Simulation summary

Cs₃AlF₆ (space group I4/m)
functional: HSE06
density ρ: 4.414 g cm⁻³
mean NN distance: 2.189 Å
unit-cell edge length a: 6.572 Å
length of lattice vector c: 9.401 Å
avg. 1NN shell distance (Cs site): 3.128 Å

MgAg₃ (space group Pmmn)
functional: LAK
remark: doubtful: it includes the strain energy of another functional's geometry
formation energy per atom: 0.0 eV atom⁻¹

Ni4AgCuAl2 (space group R-3m)
functional: PBEsol
formation energy per atom: -0.3 eV atom⁻¹

double perovskite NaBa₂O₆I
functional: DD-RSH-CAM
computed VBM–CBM gap: 6.1 eV

Na2ThSb2 (space group P-3m1), +0.75% shear strain between [1-100] and [11-20]
functional: SOGGA11
remark: doubtful
electron effective mass m*: 0.43 m0

Cd2Zn4S2TeSe3 (space group Cm), +1% uniaxial strain along [001]
functional: PBEsol
computed VBM–CBM gap: 0.7 eV

Ni₇Sb (space group Fm-3m)
functional: PET-OMat-S (machine-learned potential)
atomic volume: 12 Å³/atom

MgGeIn2Ga2O8 (space group Cm)
functional: r²SCAN
avg. 1NN shell distance (Ga site): 1.981 Å